Simulation summary

At the r2SCAN level, Ge substituting for Si at the vacancy-type Frank partial dislocation in cubic silicon (Fd-3m) (Burgers vector 1/3⟨111⟩, line along ⟨110⟩, fault plane (111), core structure: 5/7 ring, with every atom fourfold, one defect per 15.4 Å of line) (remark: this method missed its lab check) shows a binding energy to the dislocation (positive = attractive) at a Fermi level 0.15 eV above the VBM of 0.13 eV and a binding energy to the dislocation (positive = attractive) at a Fermi level 0.54 eV above the VBM of 0.13 eV.